Computed values

hexagonal Re in P6<sub>3</sub>/mmc, #194, (0001) intrinsic stacking fault of type I2 with an N interstitial by r2SCAN meta-GGA -> QTAIM charge of N at the energetically most favorable site in the fault -1.47 e, nearest-neighbour distance of N at the lowest-energy site in the fault 2.063 Å, Bader charge of N far from the fault -1.47 e, N nearest-neighbour distance far from the fault plane 2.042 Å, relaxation volume at a bulk-like site far from the fault plane 6.0 Å³
TiN(001)/m-HfO<sub>2</sub>(010)/TiN(001) stack, added O atom (bonded to 6 Ti at 2.18 to 2.21 Å; 4.2 Å into the electrode from the electrode's outer plane) at O on N's site (4.2 Å into the electrode from the electrode's outer plane) in a stack by r2SCAN ΔSCF (remark: atoms' shifts narrowly missed their lab check; one small model of the interface; the stack has a lower, rebuilt form) -> O 1s CEBE (zero at E<sub>F</sub>, scale calibrated to one measured line) 531.34 eV
uptake of C<sub>6</sub>H<sub>4</sub>O<sub>2</sub>²⁻ by [In(C<sub>6</sub>H<sub>4</sub>O<sub>2</sub>)<sub>2</sub>(H<sub>2</sub>O)<sub>2</sub>]⁻ in aqueous solution, yielding [In(C<sub>6</sub>H<sub>4</sub>O<sub>2</sub>)<sub>3</sub>]³⁻ + 2 H<sub>2</sub>O, ligand, in any protonation state: catecholate by PBE0-D3(BJ)/SMD//B3LYP-D4 with no outer waters (remark: the same calculation in ωB97M-V/SMD missed its lab check; the method's mean absolute error on like measurements is 10.0 log units) -> common logarithm of the equilibrium binding constant at 25 °C 19.3
zircon-type HfSiO<sub>4</sub>, copper on the hafnium site, charge -2, spin 1/2, about C2v symmetry, nucleus: Si with 4 O at 1.62 to 1.64 Å, 3.51 Å from the atom with the most spin, mean of 2 alike by HSE06 hybrid DFT (remark: the isotropic part lacks core polarization) -> ²⁹Si A-tensor principal component of least magnitude -7.31 MHz, intermediate-magnitude principal value of the ²⁹Si hyperfine tensor -7.43 MHz, largest-magnitude principal value of the ²⁹Si hyperfine tensor -10.9 MHz
AlEt3 adsorbed on bare wurtzite ZnO(10-10), coverage 0.75 per nm², intact by RPBE-D3//r2SCAN+rVV10 (remark: not checked against measurements; counts from the monomer, though the vapour can be largely dimers) -> adsorption energy E<sub>ads</sub> (negative = exothermic) -2.71 eV
BN in F-43m, Mg on B's site, charge 0, spin 1/2, about C3v symmetry, nucleus: B with 4 N at 1.55 to 1.57 Å, 2.74 Å from the atom with the most spin, mean of 3 alike by HSE06 hybrid DFT -> nuclear quadrupole coupling constant of ¹¹B -0.16 MHz, N↑ − N↓ in the atom's Voronoi cell -0.003 electrons, integrated s spin density inside the atomic PAW sphere -0.001 electrons, site-projected net spin of p character (PAW sphere) -0.003 electrons
La<sub>2</sub>Si<sub>2</sub>O<sub>7</sub> glass, reaction Si-O + HBr → Si-Br + H-O of one molecule with one Si-O bond, at one 1.66 Å bond picked as typical, with the attacked Si bonded to 4 O, and the leaving O to 2 Si at an angle of 118° to the bond by rev-vdW-DF2 on r2SCAN+rVV10 geometries (remark: the same calculation in r2SCAN+rVV10 missed its lab check on reaction energies; a learned potential made the glass; other bonds change too; the search is unsure in glasses with a metal) -> Δ<sub>r</sub>E relative to the infinitely separated molecule and glass, negative if exoergic 1.02 eV
thermal ALD of CoSi on Co/Si-terminated CoSi(100) from CoCp2, then Si3H8, doses: 10 Pa for 2 s then 100 Pa for 10 s, with 5 s purges by a mean-field microkinetic model on optB88-vdW//rev-vdW-DF2 (worse than guessing on published processes) (remark: this model missed its lab check; growth from the precursor alone may be false; the model has no sink for the precursor's carbon, so any that stays limits growth; no growth of CoSi, with solid C favoured; that may be false, as this functional puts deposition too far uphill) -> net growth per cycle (GPC) of Co at 200 °C 0.00 atoms/nm², net growth per cycle (GPC) of Si at 200 °C 0.00 atoms/nm², net growth per cycle (GPC) of Co at 300 °C 0.00 atoms/nm², net growth per cycle (GPC) of Si at 300 °C 0.0054 atoms/nm²
a-In-Zn-O (cation ratio In:Zn = 5:1), In atom (bonded to 6 O; 3.86 Å from the defect) at interstitial H (charge -1; as H on metal; nearest metals In at 1.8 Å, Zn at 1.9 Å, In at 2.8 Å, Zn at 2.9 Å and In at 2.9 Å) by LAK on r2SCAN geometries (remark: such values missed their lab check, which had only other elements; a learned potential made the glass; usually not the lowest form at this charge) -> quadrupole coupling constant C_Q of ¹¹⁵In -227 MHz
Sr-Sn co-doped h-BN-like GaN (12.5% Sr, 12.5% Sn of cation sites), constrained to be planar, stress-free, one quasi-random Ga36Sr6Sn6N48 cell by DFT-LDA (remark: not checked against measurements) -> lattice parameter a 3.443 Å, lattice parameter c 4.744 Å
Fe_2 adsorbed on 4H-SiC(0001) precovered with 1 ML of H (one atop each topmost Si), lowest form found, including any reaction with the surface by HSE06+D3(BJ)//r2SCAN+rVV10 (remark: the same calculation in r2SCAN+rVV10 missed its lab check; it reacts with the surface, and a lower structure may well be missing) -> E<sub>b</sub> = [n E<sub>adatom</sub>/slab − E<sub>cluster</sub>/slab − (n − 1) E<sub>slab</sub>]/n 0.47 eV, average binding energy per atom of the supported cluster, free-atom reference (positive = bound) 1.43 eV
β-Ga<sub>2</sub>O<sub>3</sub>, lithium–indium complex (Li<sub>Ga</sub>–In<sub>Ga</sub>), charge -1, spin 1/2, on the Ga site with 4 O at a mean 1.84 Å and the Ga site with 6 O at a mean 2.00 Å, about C1 symmetry, nucleus: Ga with 6 O at 1.84 to 2.12 Å, 4.21 Å from the atom with the most spin by DD-PBE0 on HSE06 geometries -> C<sub>Q</sub>(⁶⁹Ga) -25.4 MHz, N↑ − N↓ in the atom's Voronoi cell 0.000 electrons